We ran r2SCAN+rVV10 on Mn_2 on unpassivated Ge(100) p(2×2) (buckled-dimer reconstruction) (lowest-energy configuration found, surface reaction allowed) (remark: this method missed its lab check; it reacts with the surface, and a lower structure may well be missing; its magnetic state differs between methods) and found that its per-atom atomisation energy of the adsorbed cluster into gas-phase atoms, leaving the clean slab is 2.85 eV. We ran ωB97M-V//ωB97X-D3(BJ) on the dissociation of GeF$_{2}$(OH)⁻ into GeF(OH)⁻ and F in the gas phase (remark: not checked against measurements) and found that its dissociation energy at 0 K is 5.89 eV. When a free-standing (101) slab of tetragonal (P42/nmc) Hf$_{0.5}$Zr$_{0.5}$O$_{2}$ with 5 cation layers (indexed on a 3.6 × 3.6 × 5.2 Å cell, Hf and Zr in alternate planes, with 1 × (3 O replaced by 2 N) on each face per 45 Å² cell) is calculated with r2SCAN+rVV10 (remark: not checked against measurements; it may have no barrier to the lower form; only metastable), the surface stress f along the 7.16 Å cell axis (f > 0 for tension) is 7.17 N/m, the transverse surface stress (90° to the 7.16 Å cell axis, tensile > 0) is 3.44 N/m and the magnitude of the surface stress f$_{xy}$ (x along the 7.16 Å cell edge) is 0.72 N/m. We ran transition-state theory on optB88-vdW//r2SCAN+rVV10 on the reaction C3H7Cl2Si* + H2 → C3H8Cl2Si + H* at a full inhibitor layer of trichloro(propyl)silane (bound by Si(nPr)Cl3 + H* → SiC3H7Cl2* + HCl; 2.6 per nm²) on amorphous Si$_{3}$N$_{4}$ surface with 4.3 NH$_{2}$ nm⁻² and 4.3 NH nm⁻² (1.16 nm² surface unit cell, gas-phase pressure of 10 Pa) (remark: r2SCAN+rVV10 missed its lab check on layers' densities and losses; its edge-sharing tetrahedra may be unusually reactive; one patch of a glass that a learned potential made; the slab has a lower form) and found that its log10 k$_{des}$ (k$_{des}$ in s⁻¹) for the gaseous product at 250 °C is 11.1. When an unsupported 0.61-nm-thick nanosheet with (111) faces, made of cubic TiN [Fm-3m] (5 atomic layers thick, Ti-terminated top and bottom, current in the [10-1] direction at 300 K) is calculated with RPBE on rescaled r2SCAN geometries (remark: not checked against measurements), the width-normalised Sharvin conductance G$_{Sh}$/W is 5.34 G₀/nm, the conductance per unit cross-section in the ballistic limit is 0.670 ×10¹⁵ S/m², the ratio of ballistic conductance per cross-sectional area to that of the bulk is 0.545, the σ/σ$_{bulk}$ (same constant τ) is 0.222 and the G↑/(G↑ + G↓) in the ballistic limit (↑ = majority spin) is 25 %. When the anation of [In(H$_{2}$O)$_{6}$]³⁺ by C$_{3}$H$_{3}$N$_{2}$⁻ in aqueous medium to yield [In(C$_{3}$H$_{4}$N$_{2}$)(OH)(H$_{2}$O)$_{4}$]²⁺ and H$_{2}$O (ligand, in any protonation state: imidazole) is calculated with r2SCAN-D4/SMD//B3LYP-D4 with 12 explicit outer waters (remark: the same calculation in ωB97M-V/SMD missed its lab check; the method's mean absolute error on like measurements is 1.9 log units), the log10 of the association constant at 25 °C is 15.8. We ran PBE0-D3(BJ)//ωB97X-D3(BJ) on the gas-phase dissociative ionization e⁻ + MoOCl3 → MoOCl2⁺ + Cl + 2 e⁻ (remark: not checked against measurements) and found that its thermodynamic threshold energy at 0 K is 12.55 eV. We ran LAK ΔSCF on r2SCAN geometries on a metal with a share of the trapped electrons at an O vacancy (charge 0) in amorphous form of InGaZnO$_{4}$ (remark: not checked against measurements; a learned potential made the glass; some sites may ionize in a larger cell; some sites include a lasting rearrangement of the glass) and found that its mean In 3d core-level binding-energy shift over the 8 sites bonded to 5 O (relative to the In mean in the defect-free film) is -0.40 eV, its mean Zn 2p core-level binding-energy shift over 23 Zn sites (relative to the Zn mean in the defect-free film) is -0.03 eV, its Zn 2p CLS (min. of 23 Zn sites, site BE minus average Zn BE in the defect-free film) is -0.78 eV, its Zn 2p core-level binding energy shift relative to the Zn average in the defect-free film (maximum over 23 sites where the atom is Zn) is 0.62 eV, its intersite spread in the chemical shift of the Zn 2p photoelectron binding energy (1σ, restricted to the 23 sites where that atom is Zn) is 0.35 eV and its mean Zn 2p core-level binding-energy shift over the 3 sites bonded to 2 O (relative to the Zn mean in the defect-free film) is 0.24 eV. When an unsupported 0.71-nm-thick nanosheet with (111) faces, made of cubic Al$_{3}$Sc [Pm-3m] (slab of 3 atomic layers, ordered O adlayer (3.5 atoms/nm²) on the top surface, 300 K, transport along [10-1]) is calculated with PBEsol on rescaled r2SCAN geometries (remark: not checked against measurements), the ballistic conductance per width G/W at -0.2 eV relative to the Fermi level is 3.74 G₀/nm, the ballistic conductance per width G/W at -0.1 eV relative to the Fermi level is 3.92 G₀/nm, the ballistic conductance per width G/W at +0.1 eV relative to the Fermi level is 3.09 G₀/nm and the ballistic conductance per width G/W at +0.2 eV relative to the Fermi level is 3.20 G₀/nm. When SiHF* → SiH* + F* on Rh(111) is calculated with optB88-vdW//rev-vdW-DF2 (remark: the same calculation in rev-vdW-DF2 missed its lab check), the activation barrier relative to the adsorbed reactant is 1.15 eV. We ran DD-RSH-CAM on a chromium-on-lead substitution (Cr$_{Pb}$) in tetragonal PbTiO$_{3}$ and found that its minimum Cr–O interatomic distance in charge state +3 is 1.51 Å, its distance of the Cr atom from the lattice site, charge +3 is 0.95 Å, its minimum Cr–O interatomic distance in charge state +1 is 1.85 Å, its distance of the Cr atom from the lattice site, charge +1 is 0.73 Å, its minimum Cr–O interatomic distance in charge state 0 is 1.98 Å and its distance of the Cr atom from the lattice site, charge 0 is 1.06 Å. When the reaction cyclo[CH(SiCl2)CHCHCHCH]* → (Cp)* + SiCl2* on Ni-terminated δ-Ni2Si(100) (axes b < a < c) is calculated with optB88-vdW//rev-vdW-DF2 (remark: not checked against measurements), the energy change of the surface reaction, each species adsorbed on its own is 0.37 eV. We ran a collision-limit estimate on r2SCAN-D4//PBE0-D3(BJ) on the gas-phase reaction P(SH)3 → P(SH)2 + SH (remark: not checked against measurements) and found that its upper bound on log10(k∞/s⁻¹) at 200 °C is -8.7, its upper bound on log10(k∞/s⁻¹) at 300 °C is -4.0 and its upper bound on log10(k∞/s⁻¹) at 400 °C is -0.7. When layered hexagonal (held flat) GaN with Sc on 66.7% of the cation sites (stress-free, one quasi-random Sc32Ga16N48 cell) is calculated with r2SCAN+rVV10, the unit-cell dimension a is 3.583 Å and the unit-cell edge c is 4.496 Å. When the reaction MoHCp2* → MoCp2* + H* on Mo(110) is calculated with harmonic transition-state theory on r2SCAN+rVV10//rev-vdW-DF2 (remark: the same calculation in rev-vdW-DF2 missed its lab check on barriers), the log10 of the rate constant of the forward reaction in s⁻¹ at 200 °C is 12.1, the log10 of the rate constant of the forward reaction in s⁻¹ at 300 °C is 12.2, the log10 of the rate constant of the forward reaction in s⁻¹ at 400 °C is 12.3 and the log10 of the reverse rate constant in s⁻¹ at 300 °C, per site at unit coverages is 10.6. We ran r²SCAN on interstitial oxygen (O$_{i}$) in GaN (charge 0, Cs symmetry, local vibrational mode: the highest of 3, mainly a stretch of N-O) and found that its Δω$_{harm}$ (¹⁶O → ¹⁸O at the defect O) is -32.4 cm⁻¹ and its harmonic wavenumber shift Δν for ¹⁵N-for-¹⁴N substitution at one nitrogen atom 1.46 Å from the defect's oxygen is -14.2 cm⁻¹. We ran r²SCAN on Cl on C's site next to interstitial F in 4H-SiC [P63mc] (in its lowest form at each charge) (remark: not checked against measurements) and found that its relaxation volume in charge state 0 is 20.1 Å^3, its biaxial strain coefficient of the formation energy, (001) plane, tensile strain positive, charge state q = 0 is -524 meV/%, its rate of change of the formation energy with uniaxial-stress tensile strain along [100], q = 0, lowest value over orientations is -241 meV/% and its strain derivative of the defect formation energy for uniaxial stress along [100] (tensile strain positive), charge state 0, maximum over defect orientations is -178 meV/%. When dissociative electron ionisation of an isolated GaCl$_{2}$I molecule giving neutral GaCl$_{2}$, I⁺ and 2 outgoing electrons is calculated with B2GP-PLYP-D3(BJ)//ωB97X-D3(BJ) (remark: not checked against measurements), the thermodynamic threshold energy at 0 K is 13.21 eV. When Mo migration by the vacancy mechanism in ZrB2 [P6/mmm] (on Zr's site, paired with a vacancy of Zr, rich limits set by the pure elements or spontaneous vacancies, ignoring other compounds) is calculated with optB86b-vdW on r2SCAN geometries (remark: the same calculation in r2SCAN missed its lab check; may not be converged with the cell's size; diffusion in real samples may be far faster), the activation energy for diffusion including vacancy formation in the zirconium-rich limit is 11.21 eV and the activation energy for diffusion including vacancy formation in the boron-rich limit is 8.05 eV. When the elementary step cyclo[C(CH$_{2}$CH$_{3}$)(O)CCCHCH]* + O* -> cyclo[C(CH$_{2}$CH$_{3}$)(O)CCCCH]* + OH* on the Ru(10-15) surface is calculated with r2SCAN+rVV10//rev-vdW-DF2 (remark: not checked against measurements), the energy change of the surface reaction, each species adsorbed on its own is 0.42 eV. When the surface reaction N$_{2}$H$_{4}$* + Cl* ⟶ NH$_{2}$NH* + HCl* on the W(110) slab is calculated with rev-vdW-DF2, the N-H bond length in the transition state (breaking bond) is 1.49 Å, the hydrogen-chlorine distance in the activated complex (bond being formed) is 1.46 Å, the magnitude of the imaginary vibrational wavenumber at the saddle point, slab kept rigid is 438 cm⁻¹, the net Bader charge of the adsorbate at the transition state is -0.61 e and the ZPE difference between transition state and initial state is -0.18 eV. When the reaction iPrOH → OiPr* + H* (by O-H scission; iPrOH = isopropanol) on Cu (111), bare (simulation cell cross-section 0.88 nm²) is calculated with RPBE//r2SCAN+rVV10 (remark: r2SCAN+rVV10 missed its lab check on barriers), the activation barrier from the adsorbed state is 1.33 eV and the E$_{TS}$ relative to the separated reactants is 1.56 eV. We ran CCSD(T)//ωB97X-D3(BJ) on the reaction Ru(CO)$_{2}$(g) + e⁻ → Ru(CO)⁻(g) + CO(g) (remark: not checked against measurements; spin-contaminated) and found that its thermodynamic threshold energy at 0 K is 0.57 eV. When extra H atom at an interstitial site near the amorphous HfO$_{2}$/amorphous SiO$_{2}$ interface (4.0 Å from interface 2 in a-SiO$_{2}$, bonded to 1 O for q = +1 and to 1 Si for q = -1) is calculated with HSE (remark: one site in one model; includes a wider rearrangement of the stack; its depth differs with its charge; this method missed its lab check; includes rebonding), the mass-weighted atomic displacement on charge capture or emission, ΔQ (+1/-1) is 22.7 amu^½ Å.